r2SCAN+U run on Li7Cu5Mn12O32 [P1, triclinic] finished: volumetric mass density = 4.62 g cm⁻³, energy relative to the most stable decomposition products = 5 meV/atom
r²SCAN run on La3CSb [P6_3/mmc, hexagonal] finished: volumetric mass density = 6.63 g cm⁻³, energy relative to the most stable decomposition products = -3 meV/atom, cohesive energy (E_coh) = 5.16 eV/atom, N(E_F) = 0.72 per eV per atom
r2SCAN+rVV10 run on YGeTe4 [Cmc2_1, orthorhombic] finished: volumetric mass density = 5.86 g cm⁻³, energy relative to the most stable decomposition products = 79 meV/atom, cohesive energy (E_coh) = 3.73 eV/atom, N(E_F) = 0.32 per eV per atom
r²SCAN run on HgMn2Te4 [Fd-3m] finished: volumetric mass density = 6.62 g cm⁻³, energy relative to the most stable decomposition products = 35 meV/atom, cohesive energy (E_coh) = 2.65 eV/atom, N(E_F) = 0.42 per eV per atom
r²SCAN run on Mn3Sn [Fm-3m, cubic] finished: volumetric mass density = 7.20 g cm⁻³, energy relative to the most stable decomposition products = 39 meV/atom, cohesive energy (E_coh) = 3.25 eV/atom, N(E_F) = 0.75 per eV per atom
r2SCAN+rVV10 run on Ba3InAs3 [Pnma] finished: volumetric mass density = 5.36 g cm⁻³, energy relative to the most stable decomposition products = -36 meV/atom, cohesive energy (E_coh) = 3.88 eV/atom
r2SCAN+rVV10 run on Mg7Au2In [P4/mmm, tetragonal] finished: volumetric mass density = 5.50 g cm⁻³, energy relative to the most stable decomposition products = 100 meV/atom, cohesive energy (E_coh) = 2.55 eV/atom, N(E_F) = 0.30 per eV per atom
GGA-PBEsol run on Ti4AlC2 [Cmcm] finished: volumetric mass density = 4.45 g cm⁻³, energy relative to the most stable decomposition products = 83 meV/atom, N(E_F) = 0.53 per eV per atom